First-principles data

When a Ga atom (bonded to 4 O at 1.83 to 1.92 Å) in amorphous InGaZnO4 with a low mass density of 5.24 g cm⁻³ (pristine, quenched model 7) is calculated with HSE06 on r2SCAN geometries (remark: such values missed their lab check; a learned potential made the glass), the gallium-71 quadrupolar coupling C_Q is 20.9 MHz.